Calculated properties

* LiNiAmF6 (P-31c): r2SCAN+U electron density of states mass 16 m_e, effective density of conduction states at 300 K 1.6e+21 per cm³, distance to the next conduction band of its spin 0.00 eV, distance to the conduction bottom of the other spin 2.63 eV, hole density of states mass 23 m_e, effective density of valence states at 300 K 2.7e+21 per cm³
* C4H7O3N (Pc): r2SCAN+rVV10 electron density of states mass 3.4 m_e, effective density of conduction states at 300 K 1.5e+20 per cm³, distance to the next conduction band 0.00 eV, hole mass 14 m_e, hole density of states mass 17 m_e, effective density of valence states at 300 K 1.8e+21 per cm³
* In2CaF8 (C2/m): DFT (r2SCAN) electron density of states mass 0.60 m_e, effective density of conduction states at 300 K 1.2e+19 per cm³, distance to the next conduction band 2.65 eV, hole mass 4.7 m_e, hole density of states mass 5.2 m_e, effective density of valence states at 300 K 3e+20 per cm³
* Gd2CF2 (P-3m1): DFT (r2SCAN) electron density of states mass 1.2 m_e, effective density of conduction states at 300 K 3.2e+19 per cm³, distance to the next conduction band of its spin 0.00 eV, hole mass 3.4 m_e, hole density of states mass 11 m_e, effective density of valence states at 300 K 8.8e+20 per cm³
* Mn2CaF10 (C2): r2SCAN+U electron density of states mass 7.3 m_e, effective density of conduction states at 300 K 5e+20 per cm³, distance to the next conduction band of its spin 1.50 eV, hole mass 28 m_e, hole density of states mass 19 m_e, effective density of valence states at 300 K 2e+21 per cm³
* HgU2I6 (P-31m): r2SCAN+rVV10 electron density of states mass 5.4 m_e, effective density of conduction states at 300 K 3.2e+20 per cm³, distance to the next conduction band of its spin 0.00 eV, distance to the conduction bottom of the other spin 0.68 eV, hole mass 18 m_e, hole density of states mass 9.1 m_e
* AlPbCl5 (C2/c): r2SCAN+rVV10 electron density of states mass 2.7 m_e, effective density of conduction states at 300 K 1.1e+20 per cm³, distance to the next conduction band 0.17 eV, hole mass 0.68 m_e, hole density of states mass 2.4 m_e, effective density of valence states at 300 K 9.5e+19 per cm³
* Cd2SrRb2S4 (C2/m): r2SCAN+rVV10 electron density of states mass 0.30 m_e, effective density of conduction states at 300 K 4.2e+18 per cm³, distance to the next conduction band 1.09 eV, hole mass 1.3 m_e, hole density of states mass 3.4 m_e, effective density of valence states at 300 K 1.6e+20 per cm³